We ran GFN1-xTB (tight binding) on neutral V_Ge (next to 4 Ge) in tetragonal ordered Ge0.8Si0.2 [I41/amd] (supercell size: 50 atoms) and found that its theoretical ε(lowest unoccupied) − ε(highest occupied) is 0.000 eV. When monoclinic Al2InAs3 [Cc] is calculated with HSE03, the theoretical band gap is 1.8 eV. When a film, in (010) orientation, of Cu5Pd6Ta (thickness ≈ 12 Å, indexed as {110} in the underlying tetragonal cell) is calculated with r²SCAN, the density of states within about 0.2 eV of the Fermi energy is 0.307 states/eV per atom. We ran GGA-PBEsol on tetragonal ZrSe [P4/nmm] and found that its cell volume per atom is 20 Å³ per atom. We ran r²SCAN on the (110) surface of InBN2 [I-42d] (6.3 Å film) and found that its EA is 4.1 eV. When the orthorhombic La5Mg6Sr(001) surface [Immm] (8.4 Å thick film) is calculated with GGA-PBEsol, the surface formation energy is 0.9 J m-2. We ran r²SCAN+D3(BJ) on monoclinic ordered Al0.25Ga0.75Te0.5S0.25Se0.25 [Cm] and found that its effective mass of electrons is 0.37 m_e. When the trigonal SnPbK2As2(11-20) surface [P3m1] (6.3 Å thick film) is calculated with r²SCAN, the surface formation energy is 0.4 J m-2. We ran LDA on Re_Ni in rhombohedral nickelous oxide [R-3m] (site fraction 1/14) and found that its total spin moment ms of the cell is 0.976 μB and its maximum local spin moment is 1.307 μB. When neutral Va_V in tetragonal vanadium digermanide [I4/mmm] (supercell size: 27 atoms) is calculated with r²SCAN+D3(BJ), the density of states within about 0.4 eV of the Fermi energy is 0.572 states/eV per atom. When the (11-20) surface of LaFeO3 [R-3c] (10.9 Å film) is calculated with r²SCAN (remark: doubtful), the E_vac − EF is 4.2 eV. We ran HSEsol on the (110) surface of Ba3Sc2Bi4 [C2/m] (13.8 Å film) (remark: doubtful: the k-mesh, or the interpolation on it, may be too coarse) and found that its EA is 2.8 eV.